Formula & Space group & Case & Method & Remark & Result & lab value \\
\hline
InAlCl4 & P21/c & - & DFT-r2SCAN & - & E$_{form}$ -1.6 eV per atom & - \\
Hf$_{2}$ZrGe$_{3}$Sb$_{2}$Te & #62 & - & r²SCAN+rVV10 & - & compression modulus 104 GPa & - \\
TaNb2O6 & P42/mnm & (110) surface & DFT-r2SCAN & - & work function φ 4.2 eV & - \\
ilmenite NaSbO$_{3}$ & #148 & H$_{\mathrm{i}}$ center & the study of a defect in DD-RSH-CAM (with r²SCAN's lattice and size correction) & - & formation energy of interstitial H⁺ with the Fermi level at the valence band maximum (DD-RSH-CAM, H$_{2}$ gas reference) -3.97 eV & - \\
NaMg$_{2}$Al$_{2}$SbTe$_{4}$ & #5 & - & r²SCAN+rVV10 & - & mass density 3.85 g/cm3; energy relative to the most stable decomposition products 59 meV atom⁻¹; crystal binding energy relative to isolated atoms 3.23 eV per atom & - \\
Ti$_{6}$V$_{4}$Fe$_{3}$Ir$_{3}$Bi$_{2}$ & #119 & - & DFT-r2SCAN & - & shear modulus μ 61 GPa; elastic modulus (E) 157 GPa & - \\
Mn$_{8}$Co$_{13}$Sb$_{8}$ & #119 & - & DFT-r2SCAN & - & largest atomic magnetic moment 3.58 μ_B; magnetic polarization J 1.13 T; absolute value of the spin polarization at E$_{F}$ 34 %; FM stabilisation energy against the most favourable competing order 115 meV per magnetic atom & - \\
CaLaCu4 & C2/m & - & DFT-r2SCAN & - & shear modulus μ 18 GPa; elastic modulus (E) 50 GPa & - \\
Ga$_{2}$GeSiSe$_{2}$ & #166 & - & r²SCAN+rVV10 & - & cell volume per atom 24 A^3/atom & - \\
ZrSi(410) surface & #62 & - & DFT-r2SCAN & - & work function φ 4.1 eV & - \\
VFe$_{3}$Co$_{4}$ & #166 & - & DFT-r2SCAN & - & average energy of a set of vacancies 2.06 eV & - \\
Pd$_{2}$W$_{4}$O$_{11}$Te$_{2}$ & #139 & - & DFT-r2SCAN & - & mass density 7.41 g/cm3; energy relative to the most stable decomposition products 106 meV atom⁻¹; crystal binding energy relative to isolated atoms 5.79 eV per atom; density of states at the Fermi level 0.25 per eV per atom & - \\
SnGeP4N8 & Pc & (110) surface & r²SCAN+rVV10 & - & specific surface energy 1.4 J/m² & - \\
Ca2PdAu & Fm-3m & - & DFT-r2SCAN & - & magnetic moment per atom 0.0 μB per atom & - \\
Sr2Ir & I4/mcm & - & DFT-PBEsol & - & shear modulus μ 22 GPa; elastic modulus (E) 57 GPa & - \\
Mg$_{5}$Rh$_{6}$As$_{6}$ & #229 & - & DFT-PBEsol & - & mass density 7.20 g/cm3; density of states at the Fermi level 0.33 per eV per atom & - \\
NiTh$_{2}$S$_{4}$ & #4 & neutral V$_{\mathrm{S}}$ center, sulfur chemical potential at its upper limit & DFT-r2SCAN & - & energy of formation 3.6 eV & - \\
InCrO$_{3}$ & #148 & - & DFT-HSE06 & - & calculated band gap E$_{g}$ 3.8 eV & - \\
CoPt2 & R-3m & - & DFT-r2SCAN & - & cell volume per atom 14 A^3/atom & - \\
TiO2 & P321 & - & DFT-r2SCAN & - & shear modulus μ 104 GPa; elastic modulus (E) 270 GPa & TiO2 (phase not stated): shear modulus 111 GPa; TiO2 (tetragonal): Young's modulus 280 GPa \\
NiMo$_{3}$F$_{20}$ & #2 & - & r²SCAN+U+rVV10 & the magnetic order is undecided & largest atomic magnetic moment 1.74 μ_B; magnetic polarization J 0.07 T; FM stabilisation energy against the most favourable competing order -1 meV per magnetic atom & - \\
KInSe & #63 & - & r²SCAN+rVV10 & - & magnetic moment per atom 0.0 μB per atom & - \\
Sn$_{3}$Nb$_{7}$O$_{20}$ & #15 & neutral V$_{\mathrm{O}}$ center, oxygen chemical potential at its upper limit & DFT-r2SCAN & - & energy of formation 4.9 eV & - \\
KWO$_{3}$(100) surface & #201 & - & DFT-r2SCAN & perhaps lowered by a distortion & specific surface energy 0.7 J/m² & - \\
monoclinic ZnMoO$_{4}$(010) surface & - & slab: large & the study of adsorption in HSE06 (starting from r²SCAN+rVV10's structures) & - & adsorption energy E$_{ads}$ of CO calculated with the HSE06 hybrid functional -0.18 eV & - \\
BeAl$_{4}$P$_{4}$Se & #31 & carriers: holes & DFT-HSE06 & - & HSE06 hole effective mass along the lightest direction 0.29 mₑ; maximum effective mass of holes over all directions with the HSE06 hybrid functional 7.58 mₑ; assured HSE06 hole DOS effective mass 0.99 mₑ; hole Fermi surface complexity factor (HSE06) 2.1; assured valence-band Fermi surface complexity factor N$_{v}$*K* from HSE06 2.1; minimum same-k energy spacing between the topmost valence band and the next near the valence band maximum in HSE06 0.05 eV & - \\
ThMo$_{2}$O$_{8}$ & #124 & - & DFT-r2SCAN & - & shear modulus μ 26 GPa; elastic modulus (E) 60 GPa & - \\
Tl$_{2}$Se$_{3}$ & #166 & - & r²SCAN+rVV10 & - & E$_{form}$ -0.2 eV per atom & - \\
ZnBeAlPN$_{4}$(210) surface & #33 & - & DFT-r2SCAN & - & specific surface energy 1.8 J/m² & - \\
CsRuIr$_{2}$As$_{3}$(010) surface & #12 & - & BEEF-vdW, on RPBE's structures & relaxed again to a volume 8% larger than its try's & adsorption energy ΔE$_{ads}$ of CO calculated with the BEEF-vdW functional -0.27 eV & - \\
L21 Pd$_{2}$TiIn(331) surface & - & - & DFT-r2SCAN & - & specific surface energy 1.5 J/m² & - \\
SrCaCuO2I2 & I4mm & - & r²SCAN+U+rVV10 & - & mass density 5.13 g/cm3; energy relative to the most stable decomposition products 16 meV atom⁻¹ & - \\